{"compound": "Ni5Sn7", "space_group": "No. 107", "system": "Bi substituting for Sn (site 3 of 3), substituted fraction x = 1/21", "method": "LDA", "remark": "doubtful: it includes the strain energy of another functional's geometry", "substitution energy [eV]": 0.84}
{"compound": "Zn3Ta2O8", "space_group": "No. 15", "system": "Sc substituting for Zn (site 2 of 2), substituted fraction x = 1/6", "method": "PBEsol", "substitution energy [eV]": -2.80}
{"compound": "Ga2SnBi2", "space_group": "No. 139", "system": "Ag substituting for Bi, substituted fraction x = 1/10", "method": "HSE06", "remark": "doubtful: it includes the strain energy of another functional's geometry", "substitution energy [eV]": 0.09}
{"compound": "BaSrPt", "space_group": "No. 216", "system": "Au substituting for Pt, substituted fraction x = 1/8", "method": "WC", "remark": "doubtful: it includes the strain energy of another functional's geometry", "substitution energy [eV]": 0.33}
{"compound": "Ca2IrSn8", "space_group": "P4/mmm", "system": "Sr substituting for Ca, 1 in 8", "method": "mBEEF", "remark": "doubtful: it includes the strain energy of another functional's geometry", "substitution energy [eV]": 0.00}
{"compound": "Zr4GaSb", "space_group": "No. 124", "system": "Zn substituting for Ga, substituted fraction x = 1/4", "method": "PBEsol", "substitution energy [eV]": 1.08}
{"compound": "Ba2AuSn3", "space_group": "No. 69", "system": "Pt substituting for Au, substituted fraction x = 1/4", "method": "HSE06", "substitution energy [eV]": -0.42}
{"compound": "Pt3In2", "space_group": "No. 194", "system": "Ag substituting for Pt, substituted fraction x = 1/24", "method": "OFR2", "remark": "doubtful: it includes the strain energy of another functional's geometry", "substitution energy [eV]": 0.78}
{"compound": "TaNb2N3", "space_group": "P-3m1", "system": "P substituting for N (site 4 of 4), 1 in 24", "method": "OFR2", "remark": "doubtful: it includes the strain energy of another functional's geometry", "substitution energy [eV]": 4.00}
{"compound": "BaLaTe2", "space_group": "No. 166", "system": "P substituting for Te, substituted fraction x = 1/14", "method": "PET-OMAD-S (machine-learned potential)", "substitution energy [eV]": 0.16}
{"compound": "Au4Cu5", "space_group": "No. 139", "system": "Pt substituting for Cu (next to 6 Au and 6 Cu), substituted fraction x = 1/15", "method": "WC", "remark": "doubtful: it includes the strain energy of another functional's geometry", "substitution energy [eV]": -0.08}
{"compound": "L12 Ni3Fe", "system": "Hf substituting for Fe, substituted fraction x = 1/8", "method": "HSE06", "remark": "doubtful: it includes the strain energy of another functional's geometry", "substitution energy [eV]": -0.18}
{"compound": "Ti5Nb3N8", "space_group": "P-1", "system": "Mo substituting for Nb (site 1 of 2), 1 in 6", "method": "AM05", "remark": "doubtful: it includes the strain energy of another functional's geometry", "substitution energy [eV]": 1.75}
{"compound": "ordered In0.25Al0.75P0.5Sb0.5", "space_group": "No. 35", "system": "Si substituting for Sb, substituted fraction x = 1/8", "method": "r²SCAN", "substitution energy [eV]": 1.16}
{"compound": "Ti5In2Bi", "space_group": "No. 139", "system": "Ag substituting for In, substituted fraction x = 1/8", "method": "r²SCAN", "substitution energy [eV]": 0.76}
{"compound": "ordered Sr0.75Ca0.25Al2", "space_group": "No. 8", "system": "La substituting for Sr (next to 12 Al, 1 Ca and 3 Sr), substituted fraction x = 1/9", "method": "PBEsol", "substitution energy [eV]": -0.63}
{"compound": "ordered Cd0.75Zn0.25S0.5Te0.5", "space_group": "No. 6", "system": "P substituting for S (next to 4 Cd), substituted fraction x = 1/8", "method": "LDA", "remark": "doubtful: it includes the strain energy of another functional's geometry", "substitution energy [eV]": 2.14}
{"compound": "CeIrIn5", "space_group": "No. 123", "system": "Sn substituting for In (12-fold site), substituted fraction x = 1/20", "method": "rMS-RPBEl", "remark": "doubtful: it includes the strain energy of another functional's geometry", "substitution energy [eV]": -0.16}
{"compound": "Ga8N5P3", "space_group": "No. 156", "system": "Se substituting for N (site 1 of 5), substituted fraction x = 1/15", "method": "mBEEF", "remark": "doubtful: it includes the strain energy of another functional's geometry", "substitution energy [eV]": 0.79}
{"compound": "InGa2As2Sb", "space_group": "No. 119", "system": "Si substituting for Ga, substituted fraction x = 1/10", "method": "TM", "remark": "doubtful: it includes the strain energy of another functional's geometry", "substitution energy [eV]": 0.90}
{"compound": "ordered Cd0.5Zn0.5I2", "space_group": "No. 115", "system": "Br substituting for I (next to 2 Cd), substituted fraction x = 1/16", "method": "rVV10", "substitution energy [eV]": -0.25}
{"compound": "TlSe-type In0.5Ga0.5Te", "system": "Co substituting for In, substituted fraction x = 1/8", "method": "MACE-MPA-0 (machine-learned potential)", "remark": "doubtful: the cell's symmetry or starting geometry may have kept it from a lower structure", "substitution energy [eV]": 3.04}
{"compound": "tetragonal Pt3Al", "space_group": "No. 127", "system": "W substituting for Pt (site 3 of 3), substituted fraction x = 1/24", "method": "HSE06", "substitution energy [eV]": 1.29}
{"compound": "ordered CsNa0.5Li1.5As", "space_group": "No. 6", "system": "Hg substituting for Na, substituted fraction x = 1/4", "method": "r2SCAN+D3(BJ)", "remark": "doubtful: it includes the strain energy of another functional's geometry", "substitution energy [eV]": 0.80}